glassy In0.7Ge0.25Sn0.05O1.65 / r2SCAN+rVV10 (remark: a learned potential made the glass) / density 6.283 g/cm³ / Young's modulus 101.564 GPa / mean coordination of the cations 5.386 / mean bond length 2.077 Å / formation energy -1.784 eV/atom
glassy Nb0.63Ti0.37O2.315 / r2SCAN+rVV10 (remark: a learned potential made the glass) / density 4.293 g/cm³ / Young's modulus 83.233 GPa / mean coordination of the cations 5.579 / mean bond length 1.947 Å / formation energy -2.990 eV/atom
melt-quenched amorphous Nb19Ta16Zr65 / r²SCAN (remark: a learned potential made the glass) / density 8.164 g/cm³ / mean coordination 12.49 / mean bond length 3.139 Å / formation energy 0.161 eV/atom
glassy Ge30Sb19Sn12Te39 / r2SCAN+rVV10 (remark: a learned potential made the glass) / density 5.80 g/cm³